{"compound": "freestanding Hf0.5Zr0.5O2 membrane with (110) faces and 8 cation layers, derived from the monoclinic P21/c polymorph", "system": "Hf and Zr in alternate planes, with 1 NH3 taken up on each face per 38 Å² cell", "method": "r2SCAN+rVV10", "remark": "not checked against measurements; sensitive to the arrangement of H", "mean bond length of NH3 with 1 nearest-neighbour cation at the face of higher vacuum energy [angstrom]": 2.36, "average net Bader charge of NH3 with 1 cation neighbor at the higher-vacuum-level surface [e]": 0.05, "average bond length of 2-fold coordinated O at the surface with the higher vacuum level [angstrom]": 2.01, "mean Bader charge q_B of oxygen with 2 cation neighbours at the face where the vacuum level is higher [e]": -1.28, "average bond length of 3-fold coordinated O at the surface with the higher vacuum level [angstrom]": 2.11, "mean Bader charge q_B of oxygen with 3 cation neighbours at the face where the vacuum level is higher [e]": -1.32}